Calculated properties

DFT-PBEsol predicts that GePbS4 (I-4) has a heat of formation of -0.15 eV per atom.
rev-vdW-DF2 gives LiNbOsPb (F-43m) a bulk modulus K of 152 GPa.
HSEsol gives Au2SbAsS4 (No. 1) a calculated direct band gap of 2.274 eV.
PET-OMat-S (machine-learned potential) gives AuGeBi (No. 156) (remark: doubtful: it relaxed to a cell whose proportions differ from the given one's by over 8%; without LO-TO splitting) an ω_max(Γ) of 160 cm^-1.
DFT-HSE06 predicts that BiMoN3 (No. 63) has a density ρ of 7.954 g/cm³, a mean NN distance of 1.913 Å, a length of lattice vector a of 3.504 Å, a cell parameter along the b axis of 13.46 Å, a unit cell dimension c of 6.145 Å and an average distance from the Bi site to its 7 nearest neighbors of 2.544 Å.
DFT-HSE06 gives Ba2AuN (No. 160) a calculated band-gap energy of 1.47 eV.
SOGGA predicts that La2Au (P-3m1) has a calculated band-gap energy of 0.00 eV.
r²SCAN+SOC predicts that Sc3IrGa5 (P-62m) has a heat of formation of -0.82 eV per atom.
DFT-HSE06 predicts that Hf2GeSiO8 (Cmm2) has a calculated band-gap energy of 4.68 eV.
SevenNet-l3i5 (machine-learned potential) gives RbGeSbBr6 (No. 149) (uniaxial strain ∥ [0001]: +1%) an E_strained − E_unstrained of 0.087 meV atom⁻¹ and an axial stress under uniaxial loading (tensile positive) of 0.066 GPa.
DFT-r2SCAN predicts that Cu2GeS2Se (No. 44) (remark: without LO-TO splitting) has an ω_max(Γ) of 386 cm^-1.
DFT-PBEsol gives B2NAs (P-4m2) (at 7.5 GPa) an average volume per atom of 9.1 Å³ per atom.
DFT-r2SCAN predicts that SrLaAgSSe2 (Cmcm) has a heat of formation of -1.84 eV per atom.
DFT-r2SCAN gives PtPd2 (No. 63) a frequency of the lowest Γ-point optical mode (negative values denote imaginary frequencies) of 105.1 cm^-1.
DFT-r2SCAN predicts that ZrTe3 (No. 11) has a density of states within about 0.4 eV of the Fermi energy of 0.281 states/eV per atom.
DFT-HSE06 predicts that Sc4Al3InO12 (No. 2) has a heat of formation of -3.18 eV per atom.